Crystal, Symmetry, Case, Theory, Result
Nb1 Te4 W1, No. 187, under 4 GPa pressure, rev-vdW-DF2, unit-cell edge length a 3.536 angstrom; length of lattice vector c 13.33 angstrom; density ρ 9.054 g/cm3; nearest-neighbor distance averaged over all atoms 2.746 angstrom
Mo1 O3, -, isolated sheet, DFT (PBE), unit-cell edge length a 3.679 angstrom; cell length b 3.929 angstrom; nearest-neighbor distance averaged over all atoms 1.766 angstrom; separation of the outermost nuclei along the surface normal 6.384 angstrom; d_min(Mo–first shell) 1.680 angstrom; maximum first-shell bond length around molybdenum 2.193 angstrom
Al1 B5 N6, No. 38, under 1 GPa pressure, rev-vdW-DF2, unit-cell edge length a 6.260 angstrom; cell length b 2.592 angstrom; length of lattice vector c 13.76 angstrom; density ρ 2.455 g/cm3; nearest-neighbor distance averaged over all atoms 1.476 angstrom
CuBr, -, sheet, DFT (PBEsol), unit-cell edge length a 3.853 angstrom; nearest-neighbor distance averaged over all atoms 2.442 angstrom; separation of the outermost nuclei along the surface normal 3.566 angstrom